First-principles data

Calculations on Bi2 Rh1 Zr4 (#140) with r2SCAN yield a bulk elastic modulus of 86 GPa.

With r2SCAN, we obtain for β-lanthanum disulfide a bulk elastic modulus of 71 GPa.